HSE06 run on TaPd2Cu in P4/mmm finished: density of states within about 0.2 eV of the Fermi level = 0.419 states/eV per atom, mean Fermi velocity = 6.263 10⁵ m/s